{"compound": "GaB5N6", "space_group": "P-62m", "system": "-0.8% biaxial strain in the (11-20) plane", "method": "GFN1-xTB (tight binding)", "remark": "doubtful: it relaxed to a cell whose proportions differ from the given one's by over 8%", "electron effective mass m* [mₑ]": 1.23}